{"compound": "Na2CuO2", "space_group": "Immm", "method": "r2SCAN+U", "bulk modulus [GPa]": 74}
{"compound": "KMnO2", "space_group": "I-42d", "method": "r2SCAN", "bulk modulus [GPa]": 65}
{"compound": "Na2MnCoH6", "space_group": "Fm-3m", "method": "r2SCAN", "bulk modulus [GPa]": 67}
{"compound": "Rb12GaGe4VS18", "space_group": "#8", "method": "r2SCAN+rVV10", "bulk modulus [GPa]": 20}